| crystal | symmetry | system | method | remark | result |
|---|---|---|---|---|---|
| orthorhombic CMn4N | Fdd2 | - | DFT-PBEsol | - | incompressibility 219 GPa |
| tetragonal Pd3ScZn2 | P4/mmm | - | BEEF-vdW | - | calculated electronic band gap 0.00 eV |
| monoclinic Ag2BaF8Ti | P2/m | -1.5% (100) biaxial strain | DFT-PBEsol | without LO-TO splitting | highest optical phonon frequency at Γ 577 cm⁻¹ |
| monoclinic BiGeSeTe2 | C2 | +1% equibiaxial strain in (001), other strain components zero | r2SCAN+D3(BJ) | - | mean distance to the closest neighbouring atom 2.592 angstrom; minimum first-shell distance around Ge 2.385 angstrom; largest Ge–ligand distance in the first coordination shell 2.598 angstrom |